Simulation summary

* amorphous In-Ga-Zn oxide (In:Ga:Zn = 10:1:1), O atom (bonded to 3 In at 2.09 to 2.14 Å), defect-free, quenched sample 3: r²SCAN with semicore states (remark: such values missed their lab check; a learned potential made the glass) NQCC C_Q for ¹⁷O 4.82 MHz
* a-InGaZnO4 at a low density of 5.24 g/cm³, O atom (bonded to 1 In and 2 Ga; 2.87 Å from the defect) at an O vacancy holding two H (charge +2; as one H on metal and a hydroxyl; the missing O was bonded to 2 Ga and 1 Zn; nearest metals Ga at 1.9 Å, Ga at 1.9 Å, Zn at 2.6 Å, In at 3.6 Å and Ga at 3.8 Å): HSE06 on r²SCAN geometries (remark: such values missed their lab check; a learned potential made the glass; the sign means little, as η is near 1) NQCC C_Q for ¹⁷O -4.07 MHz
* In-Ga-Zn oxide (amorphous, 5:1:6 metal atomic ratio), O atom (bonded to 2 In and 2 Zn at 1.93 to 2.44 Å), defect-free, quenched sample 3: r2SCAN (remark: such values missed their lab check; a learned potential made the glass) NQCC C_Q for ¹⁷O 2.50 MHz, quadrupolar asymmetry parameter ηQ 0.62
* In-Ga-Zn oxide (amorphous, 1:1:2 metal atomic ratio), O atom (bonded to 1 Ga and 2 Zn; to 1 Ga and 3 Zn without the defect; 3.80 Å from the defect) at interstitial H (charge +1; as a hydroxyl; nearest metals Zn at 2.3 Å, Zn at 2.6 Å, Zn at 2.6 Å, In at 2.7 Å and In at 2.8 Å): LAK on r²SCAN geometries (remark: such values missed their lab check; a learned potential made the glass) NQCC C_Q for ¹⁷O -4.37 MHz
* amorphous In-Ga-Zn oxide (In:Ga:Zn = 2:1:1), O atom (bonded to 1 In, 1 Ga and 1 Zn; 3.75 Å from the defect) at an O vacancy (charge +2; the missing O was bonded to 2 In, 1 Ga and 1 Zn; nearest metals In at 2.1 Å, Zn at 2.4 Å, Ga at 2.4 Å, In at 2.7 Å and In at 3.5 Å): HSE06 on r²SCAN geometries (remark: such values missed their lab check; a learned potential made the glass; the structure isn't a minimum in HSE06) NQCC C_Q for ¹⁷O 5.12 MHz
* In-Ga-Zn oxide (amorphous, 1:1:4 metal atomic ratio), O atom (bonded to 2 In and 2 Zn; 3.86 Å from the defect) at an O vacancy (charge 0; the missing O was bonded to 4 Zn; nearest metals Zn at 1.7 Å, Zn at 1.9 Å, Zn at 1.9 Å, Zn at 3.0 Å and In at 3.4 Å): r2SCAN (remark: such values missed their lab check; a learned potential made the glass) NQCC C_Q for ¹⁷O -2.78 MHz, quadrupolar asymmetry parameter ηQ 0.29
* amorphous In-Ga-Zn oxide (In:Ga:Zn = 4:2:3), O atom (bonded to 1 In, 1 Ga and 1 Zn; 3.33 Å from the defect) at an O vacancy (charge +2; the missing O was bonded to 1 In, 1 Ga and 1 Zn; nearest metals Zn at 2.0 Å, Ga at 2.5 Å, In at 2.5 Å, Zn at 3.2 Å and Ga at 3.6 Å): LAK on r²SCAN geometries (remark: such values missed their lab check; a learned potential made the glass) NQCC C_Q for ¹⁷O 3.04 MHz
* a-InZnO (In:Zn = 1:1), O atom (bonded to 4 In; 3.80 Å from the defect) at interstitial H (charge +1; as a hydroxyl; nearest metals Zn at 2.4 Å, In at 2.5 Å, Zn at 2.6 Å, In at 2.6 Å and In at 2.7 Å): HSE06 on r²SCAN geometries (remark: such values missed their lab check; a learned potential made the glass) NQCC C_Q for ¹⁷O 1.65 MHz
* In-Ga-Zn oxide (amorphous, 1:3:2 metal atomic ratio), O atom (bonded to 2 In and 2 Zn; 3.11 Å from the defect) at interstitial H (charge +1; as a hydroxyl; nearest metals Zn at 2.4 Å, Zn at 2.5 Å, In at 2.6 Å, Ga at 2.6 Å and In at 2.7 Å): HSE06 on r²SCAN geometries (remark: such values missed their lab check; a learned potential made the glass) NQCC C_Q for ¹⁷O 1.92 MHz
* In-Ga-Zn oxide (amorphous, 2:1:2 metal atomic ratio), O atom (bonded to 2 Ga and 1 Zn at 1.82 to 1.92 Å), defect-free, quenched sample 1: r²SCAN with semicore states (remark: such values missed their lab check; a learned potential made the glass) NQCC C_Q for ¹⁷O 5.42 MHz
* amorphous-phase Ga2O3, O atom (neighbours Ga at 1.85 Å (which has 5 O), Ga at 1.88 Å (4 O), Ga at 1.90 Å (4 O); 2.42 Å from the defect) at an O vacancy holding one H (charge -1; as H on metal; the missing O was bonded to 4 Ga; nearest metals Ga at 1.9 Å, Ga at 2.1 Å, Ga at 2.2 Å, Ga at 2.3 Å and Ga at 3.2 Å): LAK on r²SCAN geometries (remark: such values missed their lab check; a learned potential made the glass; metals trap two of the electrons, and in HSE06 such forms are almost never as stable as charge +1) NQCC C_Q for ¹⁷O 7.04 MHz, quadrupolar asymmetry parameter ηQ 0.15
* amorphous-phase In2O3, O atom (bonded to 4 In at 2.12 to 2.25 Å), defect-free, quenched sample 4: r²SCAN with semicore states (remark: such values missed their lab check; a learned potential made the glass) NQCC C_Q for ¹⁷O 2.03 MHz